compound  case  method  remark  ⁶⁷Zn C_Q [MHz]
underdense amorphous InGaZnO₄ of density 4.75 g/cm³  Zn atom (bonded to 4 O; 3.44 Å from the defect) at an O vacancy holding one H (charge +1; as H on metal; the missing O was bonded to 2 In and 1 Ga; nearest metals Ga at 1.9 Å, In at 2.4 Å, In at 2.9 Å, Zn at 3.3 Å and Zn at 4.0 Å)  LAK on r²SCAN geometries  such values missed their lab check; a learned potential made the glass  -31.2